Computed values

According to HISS, a Si vacancy (V_Si) near the interface of SiO<sub>2</sub> with the polar basal faces of 4H-SiC (distance from interface 1 0.7 Å, within 4H-SiC, (0001) Si-face in contact with SiO<sub>2</sub>) (remark: one site in one model; the defect moves or rebonds away from this site; includes a wider rearrangement of the stack; the same calculation in HSE06 missed its lab check) has a transition level above valence band of 4H-SiC (+2/+1) of 1.38 eV, a transition level above valence band of 4H-SiC (+1/0) of 2.69 eV, a transition level above valence band of 4H-SiC (+1/-2) of 2.60 eV and a transition level above valence band of 4H-SiC (0/-2) of 2.56 eV.